Computed values

The band of the O-H stretch of OH bonded to Al and In (one mode per cell) at the reacting site before the step O-H* + O-AlMe2* → (O)2AlMe* + CH4 (earlier: AlMe3 monomer binds at O-H and loses Me as CH4) on amorphous InGaZnO4 surface with 6.9 OH groups per nm² (1.2 nm² cell) was studied in DFT (PBEsol) (remark: not checked against measurements; one small patch, and a learned potential made the glass; rough, from few k-points), where its IR band intensity per simulation cell (sum over both field directions parallel to the surface) equals 21 km/mol. The band of the O-H stretch of weakly hydrogen-bonded OH bonded to Si (2 modes per cell) at the reacting site after the step O-HfCl3* + O → O-HfOCl2* + Cl (earlier: HfCl4 binds at O-H and loses Cl as HCl) on OH-terminated α-cristobalite SiO2(101) with 4.9 single Si-OH groups per nm² (1.6 nm² cell) was studied in DFT (PBEsol) (remark: not checked against measurements; the product may have lower forms), where its integrated IR absorption intensity per cell, polarised along the surface normal equals 22 km/mol. The band of the Mo-O stretch of O bonded to Ir and Mo (one mode per cell) at the reacting site after the step MoO2Cl2 → MoOCl2* + O* on clean Ir(111) (1.0 nm² cell) was studied in DFT (PBEsol) (remark: not checked against measurements; the product may have lower forms), where its integrated IR absorption intensity per cell, polarised along the surface normal equals 0.8 km/mol. The band of the scissor of CH2 bonded to C and N (mixed with the antisymmetric deformation of CH3 bonded to C; antisymmetric deformation of CH3 bonded to N; 2 modes per cell) at the reacting site after the step O-H* + Hf(NEtMe)4 → O-Hf(NEtMe)3* + HNEtMe on (OH + H)/Si(100)-(2×1) with one pair on every dimer and all pairs oriented alike along the row (1.2 nm² cell) was studied in DFT (PBEsol) (remark: not checked against measurements; the product may have lower forms), where its integrated IR absorption intensity per cell, polarised along the surface normal equals 0.2 km/mol. The band of the Ni-C stretch of C bonded to Ni and O (one mode per cell) at the reacting site after the step Ni(CO)4 → Ni(CO)3* + CO* on clean Ru(0001) (1.0 nm² cell) was studied in DFT (PBEsol) (remark: not checked against measurements; the product may have lower forms), where its integrated IR absorption intensity per cell, polarised along the surface normal equals 5.7 km/mol. Within rev-vdW-DF2, the band of the bend of OH bonded to Hf and Si (mixed with the rock of CH3 bonded to N; the lower in wavenumber of 2 such; one mode per cell) at the reacting site after the step O-H* + Hf(NMe2)4 → O-Hf(NMe2)3* + HNMe2 on 4H-SiC(0001), with one OH on each top Si atom (1.0 nm² cell) (remark: not checked against measurements; an idealized termination; the product may have lower forms) is found to have an integrated IR absorption intensity per cell, polarised along the surface normal of 27 km/mol. Within r²SCAN+rVV10, the band of the antisymmetric Al-F stretch of F bonded to two Al (one mode per cell) at the reacting site after the step MoF6 → MoF5* + F* on bare Al(111) (1.1 nm² cell) (remark: not checked against measurements; the product may have lower forms) is found to have an integrated IR absorption intensity per cell, polarised along the surface normal of 2.3 km/mol. The band of the Hf-O stretch of O bonded to two Al and Hf (mixed with the Al-O stretch of O bonded to two Al and Hf; one mode per cell) at the reacting site before the step O-H* + O-HfCl3* → (O)2HfCl2* + HCl (earlier: HfCl4 binds at O-H and loses Cl as HCl) on hydroxyl-terminated α-Al2O3(0001) (15.3 μ-OH/nm²) (1.4 nm² cell) was studied in DFT (PBEsol) (remark: not checked against measurements), where its integrated IR absorption intensity per cell, polarised along the surface normal equals 87 km/mol. The band of the umbrella of CH3 bonded to N (2 modes per cell) at the reacting site after the step SiMe3(NMe2) → SiMe3* + NMe2* on p(2×2) asymmetric-dimer phase of bare Ge(100) (1.3 nm² cell) was studied in DFT (PBEsol) (remark: not checked against measurements; the product may have lower forms; rough, from few k-points), where its IR band intensity per simulation cell (sum over both field directions parallel to the surface) equals 37 km/mol. Within rev-vdW-DF2, the band of the Mo-O stretch of O bonded to Mo (one mode per cell) at the reacting site before the step O-H* + O-MoO2Cl* → (O)2MoO2* + HCl (earlier: MoO2Cl2 binds at O-H and loses Cl as HCl) on hydroxylated (001) surface of monoclinic HfO2 with 7.6 bridging OH groups per nm² (1.1 nm² cell) (remark: not checked against measurements) is found to have an integrated IR absorption intensity per cell, polarised along the surface normal of 69 km/mol. Within DFT (PBEsol), the band of the skeletal bend at Si bonded to three F and Mo (mixed with the Mo-F stretch of F bonded to Mo and Si; the lower in wavenumber of 2 such; one mode per cell) at the reacting site before the step F* + SiF3* → SiF4 (earlier: SiF4 dissociates at its bond to F) on bare Mo(110) (1.1 nm² cell) (remark: not checked against measurements) is found to have an integrated IR absorption intensity per cell, polarised along the surface normal of 0.0 km/mol. The band of the symmetric Si-C stretch of CH3 bonded to Si (one mode per cell) at the reacting site after the step SiMe3(NMe2) → SiMe3* + NMe2* on clean β-Ga2O3(010) surface (1.4 nm² cell) was studied in r²SCAN+rVV10 (remark: not checked against measurements; the product may have lower forms), where its integrated IR absorption intensity per cell, polarised along the surface normal equals 0.9 km/mol. The band of the Si-N stretch of NH2 bonded to Si (3 modes per cell) at the reacting site before the step N-H* + Si(nPr)Cl3 → N-Si(nPr)Cl2* + HCl on (0001) face of beta-Si3N4 carrying 6.0 NH2 sites and 6.0 NH sites per nm² (1.5 nm² cell) was studied in DFT (PBEsol) (remark: not checked against measurements; rough, from few k-points), where its IR band intensity per simulation cell (sum over both field directions parallel to the surface) equals 360 km/mol. The band of the symmetric Mo-O stretch of O bonded to Mo and two Ti (mixed with the Mo-O stretch of O bonded to Mo and Ti; one mode per cell) at the reacting site after the step MoO2Cl2 → MoO2Cl* + Cl* on bare rutile TiO2(110) (1.1 nm² cell) was studied in rev-vdW-DF2 (remark: not checked against measurements; the product may have lower forms; less sure, as it couples to atoms that were held), where its integrated IR absorption intensity per cell, polarised along the surface normal equals 31 km/mol. Within DFT (PBEsol), the band of the Mo-O stretch of O bonded to Mo and Zr (one mode per cell) at the reacting site after the step O-H* + MoO2Cl2 → O-MoO2Cl* + HCl on hydroxylated (001) surface of monoclinic ZrO2 with 7.5 bridging OH groups per nm² (1.1 nm² cell) (remark: not checked against measurements; the product may have lower forms) is found to have an integrated IR absorption intensity per cell, polarised along the surface normal of 15 km/mol. The band of the less bonded S-H stretch of hydrogen-bonded SH2 bonded to Zn (one mode per cell) at the reacting site before the step S-H* + HfCl4 → S-HfCl3* + HCl on cubic (zinc-blende) ZnS(110) with H2S adsorbed two-thirds molecularly and one-third dissociatively as SH and H, at one molecule per surface Zn site (1.2 nm² cell) was studied in DFT (PBEsol) (remark: not checked against measurements; rough, from few k-points), where its IR band intensity per simulation cell (sum over both field directions parallel to the surface) equals 2300 km/mol. The band of the O-H stretch of OH bonded to Ga (2 modes per cell) on GaN(0001) with 0.75 ML OH and 0.25 ML H2O on the top-layer Ga atoms (1.0 nm² cell) was studied in rev-vdW-DF2 (remark: not checked against measurements; the slab has an unscreened polarization field), where its integrated IR absorption intensity per cell, polarised along the surface normal equals 14 km/mol. The band of the antisymmetric deformation of CH3 bonded to N (12 modes per cell) at the reacting site after the step O-H* + Hf(NMe2)4 → O-Hf(NMe2)3* + HNMe2 on hydroxylated MgO(111), with 13.1 bridging OH per nm² (0.9 nm² cell) was studied in r²SCAN+rVV10 (remark: not checked against measurements; the product may have lower forms), where its integrated IR absorption intensity per cell, polarised along the surface normal equals 12 km/mol. The band of the Si-O stretch of OH bonded to Si (mixed with the bend of OH bonded to Si; motion of the slab's own bonds; the higher in wavenumber of 2 such; 3 modes per cell) on Si0.5Ge0.5(100), with OH on each dimer's Si and H on its Ge, on alternate sides of the row (1.2 nm² cell) was studied in DFT (PBEsol) (remark: not checked against measurements; one random arrangement of the alloy), where its integrated IR absorption intensity per cell, polarised along the surface normal equals 5.1 km/mol.